crystal  case  functional  remark  additional specific resistance due to the solute [fΩ m²]  resistance–area product (RA) [fΩ m²]  mean electron reflection probability [%]  areal Landauer conductance [×10¹⁵ S/m²]
F at the Σ3 (112)[1-10] symmetric tilt grain boundary (coherent twin) in bcc Mo  solute in interstitial positions, 2.74 per nm² of boundary area  r²SCAN + Landauer transport  this method missed its lab check on pure metals' clean boundaries; may not be converged  0.275  0.929  52.7  0.5675